Calculated properties

| compound | symmetry | case | method | result | observed |
|---|---|---|---|---|---|
| LiSm2Rh2 | Immm, #71 | - | DFT (PBEsol) | PBEsol band gap excluding f states (at the Hubbard-I valence) 0.0 eV | - |
| ordered CuAlSe1.5S0.5 | C2, #5 | - | r2SCAN+rVV10 | bulk modulus B_0 79 GPa | - |
| ordered MgSnAs0.5P1.5 | C2, #5 | - | AFQMC on cohesion (with the RPA's size correction) | E_coh (AFQMC) 3.35 eV/atom; ratio of the correlation contribution to the total cohesive energy 47 % | - |
| TiTa5C6 | C2/m, #12 | - | PBEsol+DMFT at 600 K with a fixed double counting, paramagnetic | charge gap of the paramagnetic DMFT solution 0.0 eV; mass enhancement m*/m from DFT+DMFT 1.03; γ per formula unit (DMFT) 9.8 mJ/(mol K²); DMFT local moment μ_loc (instantaneous) 1.517 μB; long-time local moment from DMFT 0.05 μB | - |
| pyrochlore In2Ir2O7 | - | - | r2SCAN meta-GGA | shear modulus 89 GPa; Young modulus 235 GPa | - |
| BaMg4Au | Pmma | - | r2SCAN meta-GGA | total magnetic moment per atom 0.00 μ_B/atom | - |
| rhombohedral FeF3 | R-3c | - | r2SCAN meta-GGA | E_form -2.62 eV/atom | formation enthalpy = -1042 kJ/mol (298 K) |
| Ba2Ca2Sb2O | I4/mmm, #139 | - | HSE06 hybrid DFT | theoretical E_gap 0.95 eV | - |
| half-Heusler ZrPdPb | - | - | r2SCAN meta-GGA | shear modulus 53 GPa; Young modulus 138 GPa | - |
| Mg2Si5N8 | Cc | (110) surface | r2SCAN meta-GGA | γ_surf 2.11 J/m^2 | - |
| CaCN2 | R-3m, #166 | - | r2SCAN meta-GGA | E_form -1.02 eV/atom | formation enthalpy = -351.4 kJ/mol |
| Nb2Mn | I4/mmm, #139 | - | r2SCAN meta-GGA | density 8.55 g/cc; E_hull (compound itself excluded from the hull) 82 meV/atom; crystal binding energy relative to isolated atoms 5.30 eV/atom; density of states at the Fermi level 0.47 per eV per atom | - |
| Ti6SnBi | Pm-3 | - | DFT (PBEsol) | E_form -0.26 eV/atom | - |
| Tl4HfTe4 | R-3, #148 | - | r2SCAN+rVV10 | mean atomic volume 32.6 Å3/atom | - |
| La12Co6Cu | Im-3, #204 | - | r2SCAN meta-GGA | E_form 0.02 eV/atom | - |
| CsMgI3 | P63/mmc | - | an optimally tuned hybrid with spin-orbit coupling | theoretical E_gap 5.45 eV | band gap = 4.8 eV (CsNiCl3 type, approximate value) |